Computed values

With DFT-LDA, we obtain for K2AuBi (space group Cmcm, no. 63) a θD^el of 122.3 K. With DFT (PBEsol), we obtain for RbScTe2 (space group P63/mmc, no. 194) a stiffness matrix element C13 of 20.13 GPa, a stiffness matrix element C33 of 59.50 GPa, a stiffness matrix element C44 of 20.89 GPa, a Voigt-Reuss-Hill Poisson ratio ν_VRH of 0.255, a vL (polycrystal) of 3.437 km/s and a polycrystalline shear wave velocity of 1.970 km/s. Calculations on r-BN (space group R3m, no. 160) ([11-20] axis strained uniaxially by -1.5%) with r²SCAN+rVV10 yield an elastic strain energy of 5.751 meV atom⁻¹ and an applied uniaxial stress (σ > 0 for tension) of -13.82 GPa. Calculations on C7Ge4Si (space group P3m1, no. 156) with GFN1-xTB (tight binding) yield a lowest Γ-point phonon frequency excluding acoustic modes (imaginary reported as negative) of 47.04 1/cm. Calculations on TaNb2Mn3 (space group P4/mmm) with PET-OMat-S (machine-learned potential) yield a ΔEf of -0.19 eV/atom. Calculations on TaRuAs (space group F-43m, no. 216) (under biaxial strain of -1.5% in the (111) plane) with HSE06 hybrid DFT yield a calculated energy gap of 1.28 eV. With HSE06 hybrid DFT, we obtain for Co2NiGe2 (space group R3m, no. 160) ([11-20] axis strained uniaxially by -0.8%) a calculated energy gap of 0.00 eV. With DFT (PBEsol), we obtain for Sc3N2S (space group Immm, no. 71) an average volume per atom of 13.1 Å3/atom. With DFT (PBEsol), we obtain for LaPdSi (space group P-6m2, no. 187) ([1-100] axis strained uniaxially by +1.2%) a lowest Γ-point phonon frequency excluding acoustic modes (imaginary reported as negative) of 97.05 1/cm. With PBEsol+DMFT, we obtain for MoGa (space group Cmcm) a calculated energy gap of 0.00 eV. With DFT (PBEsol), we obtain for HfZrSnC (space group P-3m1, no. 164) a ΔEf of -0.87 eV/atom. Calculations on Y4As3N (space group Pm-3m, no. 221) with r2SCAN meta-GGA (remark: doubtful: the cell and its end members may not have kept one structure) yield an energy of mixing ΔE_mix (reference states: YN and YAs, both in space group Fm-3m) of 311.0 meV atom⁻¹. With r²SCAN+D3(BJ), we obtain for GaBr2 (space group C2/m, no. 12) a lowest Γ-point phonon frequency excluding acoustic modes (imaginary reported as negative) of 30.98 1/cm. Calculations on TiGe2 (space group I4/mmm, no. 139) with MS2 yield a calculated energy gap of 0.00 eV. As measured, TiGe2 (Fddd) has a band gap of 0 eV (metallic, no gap). With WC, we obtain for zincblende Si0.5Ge0.5 a calculated energy gap of 0.47 eV. Measurements on Si0.5Ge0.5 (alloy, amorphous) find an optical gap of 1.43 eV (film, hydrogenated a-Si,Ge:H, about 50 at.% Ge, magnetron sputtered, Tauc plot). Calculations on Zn2SiO4 (space group I-42m) (+1% uniaxial strain along [001]) with DFT (PBEsol) yield an elastic strain energy of 0.132 meV atom⁻¹ and an applied uniaxial stress (σ > 0 for tension) of 0.471 GPa.